the aqueous cleavage of the Ge-O bond of GeF3-OSiH3 (a cluster model of SiGe's oxide) by H3PO4, 3 further explicit waters, etchant at 1 mol/L, associative path | r2SCAN-D4/SMD//B3LYP-D4 (remark: this method missed its lab check) | ΔG of the first intermediate (adduct) vs. separated reactants at 25 °C: -36.7 kJ mol⁻¹ | relative free energy of TS2 at 25 °C (Ge-O bond formation, separated reactants taken as zero): -26.2 kJ mol⁻¹ | Gibbs energy ΔG of the 2nd intermediate (addition complex) relative to the infinitely separated reactants at 25 °C: -62.4 kJ mol⁻¹ | Int3 adduct free energy vs. free reactants (25 °C): -55.1 kJ mol⁻¹ | fourth transition-state free energy with respect to infinitely separated reactants (hydrogen transfer, 25 °C): -46.8 kJ mol⁻¹ | ΔG for forming the fourth intermediate, an adduct, from the isolated reactants at 25 °C: -47.7 kJ mol⁻¹
aqueous cleavage of the Si-O bond of SiF3-OSi(CH3)3 (a cluster model of a silylated oxide or low-k film) by F⁻, 3 further explicit waters, etchant at 1 mol/L, associative path | ωB97M-V/SMD//B3LYP-D4 (remark: this method missed its lab check) | ΔG of the first intermediate (adduct) vs. separated reactants at 25 °C: -15.5 kJ mol⁻¹ | relative free energy of TS2 at 25 °C (Si-O bond formation, separated reactants taken as zero): -0.5 kJ mol⁻¹ | Gibbs energy ΔG of the 2nd intermediate (addition complex) relative to the infinitely separated reactants at 25 °C: -7.1 kJ mol⁻¹ | Gibbs free energy of TS3 (3 H transfers) relative to the separated reactants at 25 °C: 31.9 kJ mol⁻¹ | Int3 adduct free energy vs. free reactants (25 °C): 1.9 kJ mol⁻¹ | Gibbs free energy change at 25 °C on going from the separated reactants to transition state 4 (breaking of the Si-O bond): 10.0 kJ mol⁻¹
the aqueous cleavage of the Si-N bond of Si(NH2)2(OH)-NH2 (a cluster model of silicon nitride) by acid hydrolysis with H3O⁺, 3 further explicit waters, etchant at 1 mol/L, associative path | LC-ωPBE-D3(BJ)/SMD//B3LYP-D4 (remark: this method missed its lab check; a structure keeps a stray imaginary mode) | ΔG of the first intermediate (adduct) vs. separated reactants at 25 °C: -27.0 kJ mol⁻¹
Ge-H bond cleavage in Ge(SiH₃)F₂-H (SiGe cluster model) by aqueous OH⁻, 3 further explicit waters, etchant at 1 mol/L, associative path | PBE0-D3(BJ)/SMD//B3LYP-D4 (remark: this method missed its lab check) | ΔG of the first intermediate (adduct) vs. separated reactants at 25 °C: -43.6 kJ mol⁻¹ | relative Gibbs energy ΔG of INT2 (bond cleaved, incoming group bound to the central atom, 25 °C, separated reactants as zero): 79.4 kJ mol⁻¹ | free energy of the third activated complex (H transfer) relative to the sum of the individual reactant free energies at 25 °C: 75.4 kJ mol⁻¹ | G_rel of the product complex (25 °C, reference: infinitely separated reactants): -60.6 kJ mol⁻¹
oxidation of the In–N bond in the InN cluster model In(OH)₂(H₂O)-NH₂ by Br₂ in aqueous solution, 3 further explicit waters, etchant at 1 mol/L, multistep oxidation | r2SCAN-D4/SMD//B3LYP-D4 (remark: this method missed its lab check; includes the metal's uptake of water; the metal may hold too few waters) | Gibbs energy of the first intermediate relative to the separated reactants (with the bond whole and no new group other than water on the metal, 25 °C): -22.7 kJ/mol | Gibbs energy of the second intermediate relative to the separated reactants (with the bond whole and no new group other than water on the metal after the oxidant has split, 25 °C): -28.1 kJ/mol | free energy of the In–Br bond-forming transition state TS3 relative to the isolated reactants at 25 °C: -3.4 kJ mol⁻¹ | Gibbs energy of the third intermediate relative to the separated reactants (with the bond whole and a new group other than water on the metal after the oxidant has split, 25 °C): -42.7 kJ/mol | Gibbs free energy change at 25 °C on going from the separated reactants to transition state 4 (breaking of the In-N bond): -13.0 kJ mol⁻¹ | G_rel of the product complex (25 °C, reference: infinitely separated reactants): -64.7 kJ mol⁻¹